Computed values

RPBE//rev-vdW-DF2 gives tetragonal V₅Si₃ a formation energy per atom of -0.57 eV atom⁻¹. As measured, it has a formation enthalpy of -395 kJ/mol.

rev-vdW-DF2 predicts that Co23B6 (space group Fm-3m) (remark: not checked against measurements; a lower electronic state may exist) has a formation energy per atom of -0.15 eV atom⁻¹.

r²SCAN+rVV10//rev-vdW-DF2 predicts that ZnP₄ (space group P4₁2₁2) (remark: not checked against measurements) has a formation energy per atom (from solid Zn and black phosphorus) of -0.15 eV atom⁻¹.

RPBE on rescaled r²SCAN geometries gives Ni₂Al₃ (space group P-3m1) a formation energy per atom of -0.60 eV atom⁻¹. As measured, it has a formation enthalpy of -67.5 kcal/mol (298 K).

optB88-vdW//rev-vdW-DF2 predicts that Ta6Zn7 (space group R-3m) (remark: not checked against measurements) has a formation energy per atom of -0.07 eV atom⁻¹.

rev-vdW-DF2 predicts that TiBr₂ (space group P-3m1) (remark: not checked against measurements; has imaginary modes; open d shells are described poorly without a U) has a formation energy per atom (from solid Ti and Br₂ gas) of -1.29 eV atom⁻¹.

rev-vdW-DF2 predicts that Ru₅Si₃ (space group Pbam) has a formation energy per atom of -0.40 eV atom⁻¹.

RPBE//rev-vdW-DF2 gives C40 VSi2 (space group P6222) a formation energy per atom of -0.45 eV atom⁻¹. Experiment gives VSi2 (P6222) a formation enthalpy of -122 kJ/mol (298 K, Knudsen effusion mass spectrometry).